GGA-PBEsol run on SrMgPd2 in R-3m, (10-10)-oriented surface, 7.8 Å film finished: specific surface energy = 1.0 J/m^2
LDA run on Ca2Ni3GaGe4 in P-4m2, Ni_Ge^{0} center (site 2 of 3), 30-atom cell finished: average DOS within approximately ±0.4 eV of the Fermi level = 0.511 states/eV per atom
GGA-PBEsol run on Sr4ZnIn in P4/mmm finished: average DOS within approximately ±0.2 eV of the Fermi level = 0.756 states/eV per atom
HSE run on KH3O2 in P21/c, neutral O vacancy (3-fold site), 24-atom cell finished: mean outward NN displacement Δr around the defect = -1.112 Å, maximum host-atom displacement Δr_max = 1.122 Å
HSEsol run on BaIrAs2 in Cmcm finished: calculated bandgap = 0.0 eV
TASK run on TlFeF6 in R-3, neutral F interstitial, 32-atom cell finished: total magnetization of the cell = 19 Bohr magnetons, maximum site-projected spin moment = 4.380 Bohr magnetons
optB88-vdW run on TaFeGe in P-62m (remark: doubtful: the result may owe much to the strain of another method's geometry) finished: average DOS within approximately ±0.4 eV of the Fermi level = 0.795 states/eV per atom
N12 run on Pb6S5Se in Pmmm, As_S center (site 3 of 3), 1 in 10 (remark: doubtful: it includes the strain energy of another functional's geometry) finished: substitutional energy = 1.7 eV
GGA-PBEsol run on dicobalt germanide (Co2Ge) in Pnma, (100)-oriented surface, 9.9 Å film finished: workfunction = 4.6 eV
HSE06+D3 run on InAl2Se3 in C2/m finished: calculated bandgap = 2.2 eV
r²SCAN run on ScNi4Cd in F-43m, Co_Ni center, 1 in 16 finished: average DOS within approximately ±0.4 eV of the Fermi level = 0.735 states/eV per atom, spin polarization near EF = -22.52 %, total magnetization of the cell = 3.587 Bohr magnetons
HSE run on Sc8Te7Se5 in P1 finished: formation energy from the elements = -1.7 eV atom⁻¹
r²SCAN run on AuIn3SnSb in Pmm2, Bi_Sn center, 1 in 4 finished: average DOS within approximately ±0.4 eV of the Fermi level = 0.456 states/eV per atom
GGA-PBEsol run on K2VBr6 in C2/m, (001)-oriented surface, 5.9 Å film finished: net magnetization = 0.1 μB per atom
r²SCAN run on Cd6S2Se3Te in Cm, As substituting for Se (site 2 of 3), 1 in 9 finished: cell length a = 16.04 Å, cell parameter along the b axis = 4.275 Å, c-axis lattice parameter = 10.38 Å, avg. dopant–NN distance (4 neighbors) = 2.581 Å, volumetric strain based on volume per atom = -0.230 %
HSE run on Si2GeSn in Fmm2, (010)-oriented surface, 4.8 Å film, hydrogen-capped finished: calculated bandgap = 1.7 eV
r²SCAN run on VWTaC3 in P3m1, (11-20)-oriented surface, 4.6 Å film finished: average DOS within approximately ±0.2 eV of the Fermi level = 0.574 states/eV per atom
GGA-PBEsol run on CsHg2GaTe4 in I222 finished: harmonic average of the effective mass of holes over crystal directions = 0.748 m_0, Hill shear modulus = 7.16 GPa, VRH Young's modulus = 18.37 GPa, isotropic Poisson ratio (VRH) = 0.283, longitudinal wave velocity of the polycrystalline aggregate = 1.953 km/s
vdW-DF2 run on NbCo4Pt in F-43m, neutral Pt-on-Co antisite, 24-atom cell finished: average DOS within approximately ±0.4 eV of the Fermi level = 1.471 states/eV per atom, spin polarization near EF = -50.81 %, total magnetization of the cell = 14.21 Bohr magnetons, maximum site-projected spin moment = 1.034 Bohr magnetons
GGA-PBEsol run on LiLaGe2 in Pnma, V_La^{0} center, 32-atom cell finished: average DOS within approximately ±0.4 eV of the Fermi level = 0.266 states/eV per atom
SCAN run on BaVAsO6 in P312, (11-20)-oriented surface, 10.0 Å film finished: CBM depth below vacuum = 5.0 eV
HSE run on Na2Ta2SeS3 in P3m1 finished: me* = 0.47 m_0
r²SCAN run on InSbSe3, V_Sb^{0} center in a sheet, 20-atom cell (remark: doubtful) finished: workfunction = 5.8 eV
r²SCAN run on Sc4AgZn in P4/mmm, (110) surface, 9.2 Å film finished: average DOS within approximately ±0.2 eV of the Fermi level = 1.218 states/eV per atom